{"compound": "OsLuSr2O6", "space_group": "#14", "method": "r2SCAN", "formation energy [eV/atom]": -2.77}
{"compound": "BaSrMg2In2", "space_group": "P-3m1", "method": "r2SCAN", "width of hyperbolic range [eV]": 0.00, "mean interband ε2 from 800 to 2500 nm": 28}
{"compound": "NaCdC2O6", "space_group": "#15", "method": "r2SCAN", "magnetic moment [μB/atom]": 0.10}
{"compound": "Zn3Y3Ge", "space_group": "#44", "method": "r2SCAN", "formation energy [eV/atom]": -0.54}